Simulation summary

| Formula | Symmetry | System | Method | Remark | Result |
|---|---|---|---|---|---|
| the gas-phase oxidative addition Ru(CO)4 + CH4 → RuH(CH3)(CO)4 | - | - | PBE0-D3(BJ)//ωB97X-D3(BJ) | the same calculation in ωB97M-V missed its lab check on activation energies | activation enthalpy at 298 K relative to the separated reactants on the singlet surface 56.8 kJ/mol |
| cubic InAs | F-43m, #216 | H_i, Δμi = 0 for all elements, relative to the elemental phases | rev-vdW-DF2 with HSE06 band edges | not checked against measurements | defect formation energy E^f for a mid-gap Fermi level 0.76 eV; thermodynamically stable charge state at EF = E_VBM + Eg/2 1 e |
| a shorted capacitor of polar (Pca21) Hf0.5Zr0.5O2 (001) between W(110) electrodes | - | 8 cation planes thick, ordered alloy, bcc W strained to fit the film, abrupt single-domain model, polarization counted from cubic fluorite, with Al in place of all the outermost cations and 1/2 O removed for each outermost cation at its top interface | RPBE on r2SCAN+rVV10 geometries | not checked against measurements; such voltages were far off in lab checks, mostly with the wrong sign | built-in potential Vbi (n-type Schottky barrier at the top electrode minus that at the bottom, at D = 0) 0.17 V |
| rhombohedral LaAlO3 | R-3c | interstitial H, charge +1 | r²SCAN | such values missed their lab check | initial-state O 1s BE shift vs. pristine bulk (one atom, 1.0 Å from defect center) 1.95 eV; initial-state O 1s BE shift vs. pristine bulk (one atom, 1.7 Å from defect center) 0.43 eV; initial-state O 1s BE shift vs. pristine bulk (one atom, 2.2 Å from defect center) 0.14 eV; initial-state O 1s BE shift vs. pristine bulk (one atom, 2.6 Å from defect center) 0.13 eV; initial-state O 1s BE shift vs. pristine bulk (one atom, 2.7 Å from defect center) 0.14 eV; initial-state O 1s BE shift vs. pristine bulk (one atom, 2.9 Å from defect center) 0.10 eV |
| diamond cubic Si | Fd-3m | Nb on Si's site, charge 0, spin 1/2, about D2d symmetry, nucleus: Si with 4 Si at 2.35 to 2.36 Å, 7.7 Å from the atom with the most spin, mean of 8 alike | PBEsol on HSE06 geometries | the isotropic part lacks core polarization | ²⁹Si isotropic hyperfine coupling constant -2.23 MHz; b(²⁹Si) (A∥ = a + 2b) 0.09 MHz |
| gas-phase dissociation SiHMe⁺ → SiH⁺ + CH3 | - | - | ωB97M-V//ωB97X-D3(BJ) | not checked against measurements | dissociation energy (T = 0 K) 2.62 eV |
| orthorhombic Pca2_1 Hf0.5Zr0.5O2 with La and Al on 3.12% and 3.12% of the cation sites and compensating V_O on 1.56% of the O sites | - | unstressed, one Hf15Zr15LaAlO63 SQS, uniform polarization inversion, polar → tetragonal → reversed polar | r²SCAN | the same calculation in r2SCAN+rVV10 missed its lab check; the tetragonal structure is distorted; real films switch at far lower fields | intrinsic coercive field from the maximum slope of the switching path, forward 16.9 MV/cm; homogeneous-switching coercive field from the path's steepest slope, backward 8.7 MV/cm |
| β-Si3N4(0001) with 6.0 NH2 and 6.0 NH per nm² | - | band of the free N-H stretch of weakly hydrogen-bonded NH2 bonded to Si (one mode per cell) at the reacting site after the step N-HfCl3* + NH3 → N-HfCl2(NH2)* + HCl (earlier: HfCl4 binds at N-H and loses Cl as HCl), 1.5 nm² cell | rev-vdW-DF2 | not checked against measurements; the product may have lower forms | integrated IR absorption intensity per cell, polarised along the surface normal 0.7 km/mol |